Computed values

* anti-CdI2-type silver subfluoride(11-20), film thickness 4.6 Å: PBE mean NN distance 2.442 Å, z_max − z_min of the slab's atomic positions 3.175 Å, closest atom–atom distance 2.389 Å
* Sc4In2AlGa3N10 (Cm): PBEsol mh* (harmonic average over directions) 0.679 mₑ, formation energy referenced to the R-3m phases of Sc2InAl2N5 and Sc2InGa2N5 2.096 meV atom⁻¹
* CuSn4 (Ccce): PBE heat of formation 0.0 eV atom⁻¹
* alpha-rhodium(III) oxide(0001), film thickness 9.3 Å: HSE06@PBE EA 4.4 eV
* InAl2P2As (Imm2): PET-OMat-S (machine-learned potential) lowest optical phonon frequency at Γ (imaginary shown as negative) 79.24 1/cm
* Ca2MgP2O8 (R-3m): MACE-MPA-0 (machine-learned potential) heat of formation -2.9 eV atom⁻¹
* orthorhombic nickel germanide(010) (Pnma), film thickness 3.5 Å: PBE density of states N(E) averaged over approximately EF ± 0.4 eV 0.657 states/eV per atom
* Fe2AlGaF10 (C2/m): SevenNet-0 (machine-learned potential) G_Hill 36.28 GPa, modulus of elasticity (Hill average) 95.87 GPa, maximum phonon frequency at Γ (simulation cell) 616.0 1/cm, formation energy referenced to the Immm phases of FeAlF5 and FeGaF5 0.940 meV atom⁻¹, Poisson's ratio (Hill) 0.321, aggregate compressional wave velocity VP 6.113 km s⁻¹